Calculated properties

PBE gives ZrTaV2Co2 [Amm2] a formation energy per atom of -0.22 eV atom⁻¹.
r2SCAN gives ordered TiSi0.5Ge0.5 [Pmmm, No. 47] a formation energy per atom of -0.49 eV atom⁻¹.
rSCAN gives WMo3Te8 [P-6m2] (remark: doubtful: it includes the strain energy of another functional's geometry) a formation energy per atom of -0.26 eV atom⁻¹.
LDA predicts that CdNiO2 [R-3m, No. 166] has a formation energy per atom of -0.87 eV atom⁻¹.
PBE gives HgLiSb2Sn [P-4m2, No. 115] a formation energy per atom of -0.09 eV atom⁻¹.
PBE gives Fe15Ga2Sm2 [R-3m, No. 166] a formation energy per atom of -0.03 eV atom⁻¹.
PBEsol gives AgZn2GaO4 [P2/m] a formation energy per atom of -1.24 eV atom⁻¹.
SevenNet-0 (machine-learned potential) gives Hf2PtSe10Sn2 [P3m1, No. 156] (remark: doubtful: it includes the strain energy of another functional's geometry) a formation energy per atom of -0.75 eV atom⁻¹.
PBE predicts that cubic BaPbO3 [Pm-3m] has a formation energy per atom of -1.64 eV atom⁻¹.
SevenNet-0 (machine-learned potential) gives EuPd2Si2 [I4/mmm] a formation energy per atom of -0.84 eV atom⁻¹.
LDA predicts that O4TiV [I-4m2, No. 119] (remark: doubtful: it includes the strain energy of another functional's geometry) has a formation energy per atom of -3.01 eV atom⁻¹.
r²SCAN+rVV10 predicts that S2Se4Sn3 [C2/m, No. 12] (C2/m order with 44% unlike pairs) (remark: doubtful: it includes the strain energy of another functional's geometry) has a formation energy per atom of -0.47 eV atom⁻¹.
r2SCAN gives LuNi4O8Sc [C2/m, No. 12] (remark: doubtful: it includes the strain energy of another functional's geometry) a formation energy per atom of -1.93 eV atom⁻¹.
revTPSS gives ordered Sn0.5Ge0.5O2 [I-4m2, No. 119] (remark: doubtful: it includes the strain energy of another functional's geometry) a formation energy per atom of -1.63 eV atom⁻¹.
SCAN gives CMo2Nb2P3 [P3m1, No. 156] (remark: doubtful: it includes the strain energy of another functional's geometry) a formation energy per atom of -0.60 eV atom⁻¹.
LAK predicts that O4SnZn3 [P3m1, No. 156] (remark: doubtful: it includes the strain energy of another functional's geometry) has a formation energy per atom of -1.54 eV atom⁻¹.
MACE-MPA-0 (machine-learned potential) gives CoNiPt2 [Pmm2, No. 25] a formation energy per atom of -0.06 eV atom⁻¹.
MACE-MPA-0 (machine-learned potential) predicts that BGaNSb [P-6m2, No. 187] (remark: doubtful: it includes the strain energy of another functional's geometry) has a formation energy per atom of 0.63 eV atom⁻¹.
r2SCAN predicts that ordered Hf0.5Zr0.5Se2 [Pc, No. 7] (remark: doubtful: it includes the strain energy of another functional's geometry) has a formation energy per atom of -1.43 eV atom⁻¹.
r²SCAN+rVV10 predicts that TiSnS3Se [P3m1] (remark: doubtful: it includes the strain energy of another functional's geometry) has a formation energy per atom of -0.99 eV atom⁻¹.
PBE+U predicts that AgCu5Gd [R-3m, No. 166] has a formation energy per atom of -0.15 eV atom⁻¹.
PBEsol predicts that ordered Hf0.25Zr0.5Ti0.25O2 [Cmm2, No. 35] has a formation energy per atom of -3.42 eV atom⁻¹.
PBEsol gives Co2FeMnNi4 [C2/m, No. 12] a formation energy per atom of -0.03 eV atom⁻¹.
PET-OMat-S+D3(BJ) (machine-learned potential) predicts that Mo4Se5Te3 [Pm] has a formation energy per atom of -0.52 eV atom⁻¹.
SevenNet-0 (machine-learned potential) predicts that Br2HNaZn [Pmmm, No. 47] has a formation energy per atom of -0.79 eV atom⁻¹.
PBE predicts that CCrNTa [Pmm2, No. 25] has a formation energy per atom of -0.44 eV atom⁻¹.
PW91 predicts that CsCl-type TiZn (remark: doubtful: it includes the strain energy of another functional's geometry) has a formation energy per atom of -0.18 eV atom⁻¹.
r²SCAN+SOC gives ScNbS4 [P-6m2] (remark: doubtful: it includes the strain energy of another functional's geometry) a formation energy per atom of -1.22 eV atom⁻¹.
PBEsol gives Ca3SeTe2 [P-6m2, No. 187] a formation energy per atom of -1.70 eV atom⁻¹.
PBE gives ordered Rb3In0.5Al0.5O3 [Cm, No. 8] a formation energy per atom of -1.63 eV atom⁻¹.
AM05 gives ZrHfS4 [R-3m] (remark: doubtful: it includes the strain energy of another functional's geometry) a formation energy per atom of -1.23 eV atom⁻¹.
r²SCAN+rVV10 gives ordered MgTe0.75S0.25 [Cm, No. 8] a formation energy per atom of -1.15 eV atom⁻¹.